DFT results

ZnCd2Mg2Se5 (P1), cell parameters taken from Mg2Cd2ZnS5 by PBEsol (remark: doubtful) => hole effective mass (harmonic mean over directions) 0.357 m0
InAgP2SeS5 (P1) by rev-vdW-DF2 (remark: doubtful) => hole effective mass (harmonic mean over directions) 0.985 m0
C7H3ClN2O2 (P-1), 3 GPa by r2SCAN+D3(BJ)-ATM (remark: doubtful) => hole effective mass (harmonic mean over directions) 2.847 m0
Ca2AsI (P3m1), +3.38% shear deformation between [0001] and [1-100] by r2SCAN+SOC (remark: doubtful) => hole effective mass (harmonic mean over directions) 1.058 m0
C18H12N4 (P-1), 0.5 GPa by rVV10 (remark: doubtful) => hole effective mass (harmonic mean over directions) 0.666 m0
SnK2F6 (Fm-3m) by SCAN (remark: doubtful) => hole effective mass (harmonic mean over directions) 3.963 m0
NaLiGe2Cl6 (R3) by vdW-DF2 => hole effective mass (harmonic mean over directions) 0.951 m0
SrHOF (P6_3mc), +3% shear deformation between [1-100] and [11-20] by PBEsol (remark: doubtful) => hole effective mass (harmonic mean over directions) 6.188 m0
perovskite CrYO3, +1.6% uniaxial strain parallel to [100] by PBEsol (remark: not the ground state) => hole effective mass (harmonic mean over directions) 2.225 m0, largest local spin magnetic moment μ_spin 2.730 μB, strain-induced change in total energy 1.854 meV atom⁻¹, σ_uniaxial (tensile > 0) 3.647 GPa; vs experimental value: unstrained CrYO3 (orthorhombic perovskite, Pnma): ordered moment = 3 μB (for Cr, neutron diffraction)
Pb2AuCuS2F2 (P-4m2) by r2SCAN => hole effective mass (harmonic mean over directions) 0.759 m0
O3-CoNaO2 (R-3m), +1% [1-100] uniaxial strain, lateral dimensions fixed by PBEsol (remark: doubtful) => hole effective mass (harmonic mean over directions) 4.426 m0
Ca2SiSe4 (P21/m) by r2SCAN => hole effective mass (harmonic mean over directions) 0.575 m0
AuCuCs2Cl2Br4 (I4/mmm), -3% [100] uniaxial strain, lateral dimensions fixed by TASK (remark: doubtful) => hole effective mass (harmonic mean over directions) 0.358 m0
CdAuKS2 (P2/c), -0.5% uniaxial strain parallel to [100] by vdW-DF => hole effective mass (harmonic mean over directions) 0.962 m0
BiSr2I (R-3m) by PBEsol => hole effective mass (harmonic mean over directions) 0.330 m0, shear modulus (VRH average) 13.37 GPa, Young's modulus (Voigt–Reuss–Hill average) 33.57 GPa, single-crystal elastic constant C11 44.86 GPa, single-crystal elastic constant C12 14.97 GPa
CsSbTe2 (R3m), +1.2% shear deformation between [0001] and [11-20] by PBEsol (remark: doubtful) => hole effective mass (harmonic mean over directions) 1.353 m0
Al6As5Sb (P3m1) by r2SCAN => hole effective mass (harmonic mean over directions) 0.300 m0, shear modulus (VRH average) 42.27 GPa, Young's modulus (Voigt–Reuss–Hill average) 105.9 GPa, single-crystal elastic constant C11 134.9 GPa, single-crystal elastic constant C12 42.80 GPa
β-SnS (Cmcm) by optB88-vdW => hole effective mass (harmonic mean over directions) 0.143 m0; vs experimental value: SnS (orthorhombic, Pnma): hole mass = 0.95 m_e (density-of-states)
TcRb3O4 (I-42m), -1% uniaxial strain parallel to [100] by WC (remark: doubtful) => hole effective mass (harmonic mean over directions) 6.155 m0
TaLaBa2O6 (R-3), +1.5% [1-100] uniaxial strain, lateral dimensions fixed by rSCAN (remark: doubtful) => hole effective mass (harmonic mean over directions) 1.818 m0
Li2RbBrCl2 (Immm), +0.8% uniaxial strain parallel to [010] by HSE06 (remark: doubtful) => hole effective mass (harmonic mean over directions) 1.501 m0
SnZnSSe (P6_3mc), (0001)-plane biaxial strain: +0.5% by r2SCAN+rVV10 => hole effective mass (harmonic mean over directions) 0.582 m0, strain-induced change in total energy 0.339 meV atom⁻¹, average in-plane stress (σ_xx + σ_yy)/2 (tensile > 0) 0.484 GPa
Be2BO3H (R-3c) by r2SCAN => hole effective mass (harmonic mean over directions) 1.475 m0
Mn2Pb2STe3 (C2/m) by r2SCAN (remark: not the ground state) => hole effective mass (harmonic mean over directions) 0.237 m0, largest local spin magnetic moment μ_spin 4.476 μB